compound; case; theory; remark; result
amorphous In-Zn-O with In:Zn = 1:5; "In atom (with a share of the trapped electrons; neighbours O at 2.15, 2.20, 2.22 and 2.28 Å; nearest metal Zn at 2.74 Å; 2.74 Å from the defect) at an O vacancy holding one H (charge -1; as H on metal; the missing O was bonded to 1 In and 3 Zn; nearest metals Zn at 1.8 Å, Zn at 2.0 Å, Zn at 2.2 Å, In at 2.7 Å and Zn at 3.0 Å)"; HSE06 ΔSCF on r2SCAN geometries; "not checked against measurements; a learned potential made the glass; it may ionize in a larger cell; metals trap two of the electrons, and in HSE06 such forms are almost never as stable as charge +1; includes a lasting rearrangement of the glass; without the cell's charged background, about 0.2 eV higher per unit of positive charge"; In 3d core-level shift (CLS) from the mean In binding energy in the pristine film -0.43 eV
amorphous In-Ga-Zn oxide (In:Ga:Zn = 5:1:3); metal with a share of the trapped electrons at an O vacancy (charge 0); HSE06 ΔSCF on r2SCAN geometries; "not checked against measurements; a learned potential made the glass; some sites may ionize in a larger cell; some sites aren't minima in HSE06"; "mean In 3d core-level binding-energy shift over the 9 sites bonded to 5 O (relative to the In mean in the defect-free film) -0.42 eV; Zn 2p ⟨ΔE_b⟩ over 8 Zn sites (zero at the mean Zn binding energy of the film without defects) 0.04 eV; lowest Zn 2p binding energy shift among 8 Zn sites with respect to the Zn average in the defect-free film -0.25 eV; Zn 2p core-level shift (CLS) from the mean Zn 2p BE of the defect-free film, maximum across the 8 sites that are Zn 0.48 eV; Zn 2p XPS BE shift variability between sites where the probed atom is Zn (1 SD, n = 8) 0.23 eV"
amorphous In-Ga-Zn oxide (In:Ga:Zn = 2:1:3); "In atom (neighbours O at 2.01, 2.09, 2.09 and 2.11 Å; nearest metal In at 3.11 Å; 2.25 Å from the defect) at an O vacancy (charge +2; the missing O was bonded to 2 In and 2 Zn; nearest metals Zn at 2.1 Å, In at 2.3 Å, In at 2.3 Å, Zn at 2.4 Å and Zn at 3.5 Å)"; r2SCAN ΔSCF; "not checked against measurements; a learned potential made the glass; without the cell's charged background, about 0.2 eV higher per unit of positive charge"; In 3d core-level shift (CLS) from the mean In binding energy in the pristine film 0.53 eV
In₂O₃ (amorphous); "In atom (with a share of the trapped electrons; neighbours O at 2.12, 2.13, 2.24 and 2.57 Å; nearest metal In at 2.86 Å; 1.87 Å from the defect) at an O vacancy (charge 0; the missing O was bonded to 4 In; nearest metals In at 1.9 Å, In at 2.1 Å, In at 2.3 Å, In at 2.8 Å and In at 3.9 Å)"; r2SCAN ΔSCF; "not checked against measurements; a learned potential made the glass; the structure isn't a minimum in HSE06; it may ionize in a larger cell"; In 3d core-level shift (CLS) from the mean In binding energy in the pristine film -0.31 eV
amorphous In-Ga oxide (In:Ga = 2:1); "In atom (with a share of the trapped electrons; neighbours O at 2.22, 2.26, 2.28 and 2.49 Å; nearest metal Ga at 2.80 Å; 2.67 Å from the defect) at interstitial H (charge -1; as a hydroxyl; nearest metals Ga at 2.5 Å, In at 2.7 Å, In at 2.8 Å, In at 3.0 Å and In at 3.1 Å)"; LAK ΔSCF on r2SCAN geometries; "not checked against measurements; a learned potential made the glass; it may ionize in a larger cell; metals trap two of the electrons, and in HSE06 such forms are almost never as stable as charge +1; includes a lasting rearrangement of the glass; without the cell's charged background, about 0.2 eV higher per unit of positive charge"; In 3d core-level shift (CLS) from the mean In binding energy in the pristine film -0.05 eV
amorphous oxide with a metal composition of In:Ga:Zn = 2:3:1; "In atom (neighbours O at 2.04, 2.12, 2.12, 2.19 and 2.19 Å; nearest metal Ga at 3.17 Å; 1.83 Å from the defect) at an O vacancy (charge +2; the missing O was bonded to 2 In and 2 Zn; nearest metals In at 1.8 Å, Zn at 2.0 Å, Zn at 2.3 Å, In at 3.0 Å and Ga at 3.3 Å)"; r2SCAN ΔSCF; "not checked against measurements; a learned potential made the glass; without the cell's charged background, about 0.2 eV higher per unit of positive charge"; In 3d core-level shift (CLS) from the mean In binding energy in the pristine film -0.25 eV
amorphous oxide with a metal composition of In:Ga:Zn = 5:1:6; "In atom (with a share of the trapped electrons; neighbours O at 2.09, 2.25 and 2.32 Å; H at 2.21 Å; nearest metal In at 2.88 Å; 1.92 Å from the defect) at an O vacancy with one H 2.5 Å away (charge -1; as H on metal; the missing O was bonded to 3 In; the metals nearest to the vacant site are In at 1.9 Å, In at 2.2 Å, In at 2.4 Å, In at 2.5 Å and Ga at 3.6 Å)"; HSE06 ΔSCF on r2SCAN geometries; "not checked against measurements; a learned potential made the glass; it may ionize in a larger cell; metals trap two of the electrons, and in HSE06 such forms are almost never as stable as charge +1; includes a lasting rearrangement of the glass; without the cell's charged background, about 0.2 eV higher per unit of positive charge"; In 3d core-level shift (CLS) from the mean In binding energy in the pristine film -0.15 eV
amorphous oxide with a metal composition of In:Ga:Zn = 2:1:2; "In atom (with a share of the trapped electrons; neighbours O at 2.14, 2.15, 2.20 and 2.34 Å; nearest metal Ga at 2.69 Å; 1.87 Å from the defect) at an O vacancy with one H 3.2 Å away (charge -1; as H on metal; the missing O was bonded to 1 In, 1 Ga and 2 Zn; the metals nearest to the vacant site are Ga at 1.5 Å, In at 1.9 Å, Zn at 2.2 Å, In at 3.0 Å and In at 3.6 Å)"; r2SCAN ΔSCF; "not checked against measurements; a learned potential made the glass; metals trap two of the electrons, and in HSE06 such forms are almost never as stable as charge +1; without the cell's charged background, about 0.2 eV higher per unit of positive charge"; In 3d core-level shift (CLS) from the mean In binding energy in the pristine film -0.22 eV
amorphous In-Ga-O with In:Ga = 1:1; "In atom (with a share of the trapped electrons; neighbours O at 2.07, 2.17, 2.48 and 2.62 Å; nearest metal In at 2.73 Å; 2.67 Å from the defect) at interstitial H (charge -1; as a hydroxyl; nearest metals Ga at 2.4 Å, Ga at 2.6 Å, Ga at 2.6 Å, In at 2.7 Å and In at 3.4 Å)"; HSE06 ΔSCF on r2SCAN geometries; "not checked against measurements; a learned potential made the glass; metals trap two of the electrons, and in HSE06 such forms are almost never as stable as charge +1; without the cell's charged background, about 0.2 eV higher per unit of positive charge"; In 3d core-level shift (CLS) from the mean In binding energy in the pristine film -0.31 eV
zinc-blende InP; vacancy-Sn pair (V_{P}–Sn_{In}), charge 0, atom: In with 3 P at 2.59 to 2.71 Å and 1 In at 3.05 Å, 2.1 Å from the defect; HSE06 ΔSCF on r2SCAN geometries; "such values missed their lab check, which had only other elements; one k-point can split like atoms by about 0.3 eV"; In 3d XPS chemical shift relative to the defect-free host -0.18 eV
amorphous In-Zn oxide (In:Zn = 2:1); "In atom (neighbours O at 2.09, 2.11, 2.11, 2.16 and 2.36 Å; H at 1.98 Å; nearest metal Zn at 3.31 Å; 1.95 Å from the defect) at an O vacancy holding one H (charge +1; as H on metal; the missing O was bonded to 3 In and 1 Zn; nearest metals In at 1.9 Å, In at 2.3 Å, In at 2.3 Å, Zn at 2.7 Å and In at 3.3 Å)"; LAK ΔSCF on r2SCAN geometries; "not checked against measurements; a learned potential made the glass; without the cell's charged background, about 0.2 eV higher per unit of positive charge"; In 3d core-level shift (CLS) from the mean In binding energy in the pristine film -0.40 eV
amorphous In-Zn oxide (In:Zn = 5:1); metal with a share of the trapped electrons at an O vacancy (charge 0); r2SCAN ΔSCF; "not checked against measurements; a learned potential made the glass; most sites may ionize in a larger cell; some sites aren't minima in HSE06; some sites include a lasting rearrangement of the glass"; mean In 3d core-level binding-energy shift over the 7 sites bonded to 5 O (relative to the In mean in the defect-free film) -0.30 eV